formula & system & theory & max. bond angle Cl-Ta-N [deg] \\
\hline
gaseous TaCl3(NMe2) & name: trichloro(dimethylamido)tantalum & ωB97X-D3(BJ) & 119 \\
gaseous Ta(NtBu)Cl3⁺ & doublet, cation of: (tert-butylimido)trichlorotantalum & ωB97X-D3(BJ) & 108 \\
gaseous TaCl4(NMe2)⁺ & doublet, cation of: tetrachloro(dimethylamido)tantalum & ωB97X-D3(BJ) & 125 \\
gaseous TaCl4(NC4H8)⁺ & doublet, cation of: tetrachloro(pyrrolidino)tantalum & ωB97X-D3(BJ) & 175 \\
gaseous TaCl5(NCMe)⁻ & doublet, anion of: (acetonitrile)pentachlorotantalum & ωB97X-D3(BJ) & 180 \\